| Formula | Space group | Case | Method | Remark | Result | experiment |
|---|---|---|---|---|---|---|
| W2TaS4Se2 | #156 | +0.75% (0001) biaxial strain | LDA | - | theoretical band-gap energy 0.00 eV | - |
| SnMgSeTe | P63mc | - | GLLB-SC | - | hole effective mass (harmonic mean over directions) 0.512 mₑ | - |
| MoNb3Se2Te6 | #156 | - | rev-vdW-DF2 | - | N(E) within ~0.4 eV of E_F 0.684 states/eV per atom | - |
| ZnPt4Nb2Mg | #166 | - | r2SCAN+SOC | - | N(E) within ~0.2 eV of E_F 0.646 states/eV per atom | - |
| In2GeS5 | #1 | - | PET-MAD-S 1.6 (machine-learned potential) | without LO-TO splitting | ω_max(Γ) 422 cm-1 | - |
| FrKMnF5 | Pmmm | +5.4% shear strain between [001] and [100] | AK13 | - | largest local spin magnetic moment μ_spin 3.787 μ_B | - |
| alpha-Co | #194 | - | HSE06 | - | N(E) within ~0.2 eV of E_F 0.495 states/eV per atom; degree of spin polarisation around E_F -62.05 %; largest local spin magnetic moment μ_spin 2.044 μ_B | ordered moment 1.72 μB (for Co, 0 K, neutron diffraction) |
| W3HfN2 | #99 | - | PBEsol | - | formation energy from the elements -0.68 eV/atom | - |
| ZnCuCoSr | #160 | - | TASK | - | N(E) within ~0.2 eV of E_F 1.053 states/eV per atom; avg. Fermi velocity v_F 2.356 10⁵ m/s; degree of spin polarisation around E_F -67.24 %; largest local spin magnetic moment μ_spin 1.711 μ_B | - |
| GaZr2B | #166 | - | r2SCAN+SOC | - | N(E) within ~0.2 eV of E_F 0.430 states/eV per atom; avg. Fermi velocity v_F 5.025 10⁵ m/s | - |
| Ga2MnV3C2 | #164 | P-3m1 ordered phase, 0% dissimilar pairs | optPBE-vdW | - | N(E) within ~0.4 eV of E_F 0.579 states/eV per atom; degree of spin polarisation around E_F -6.88 %; largest local spin magnetic moment μ_spin 2.275 μ_B | - |
| V3Ni2Pt3Co | #44 | - | MACE-MPA-0 (machine-learned potential) | - | V/N 13.8 Å³ per atom | - |
| SnWS3Se | R3m | - | LDA | doubtful: it includes the strain energy of another functional's geometry | formation energy from the elements -0.43 eV/atom | - |
| GeTiO3 | #38 | - | HSE06 | - | theoretical smallest direct gap 3.391 eV | - |
| Mo3Ti | #225 | +3% (111) biaxial strain, out-of-plane dimension fixed | vdW-DF | - | theoretical band-gap energy 0.00 eV | - |
| Mo7Co6 | R-3m | +4.5% uniaxial strain along [1-100] | HSE06 | - | V/N 12.9 Å³ per atom | - |